Simulation summary

Task: estimate the HSE06 result for As_{Ga}-C_{As} in ZB GaAs (most favourable atomic arrangement for each defect charge).
Answer: relaxation volume ΔV_rel of the 0 charge state -21.6 Å3, dE_f/dε for biaxial strain in the (001) plane, tension positive, q = 0 112 meV/% and dE_f/dε (uniaxial stress ∥ [110], tensile ε > 0, q = 0) 55 meV/%

Q: What does rev-vdW-DF2 give for SiH3CH3* on Co/Si-terminated CoSi(100) with Si* preadsorbed at 13.7 nm⁻² (in-plane cell area 1.17 nm²) (remark: this method missed its lab check on clean surfaces)?
A: The adsorption energy E_ads (negative = bound) is -0.33 eV.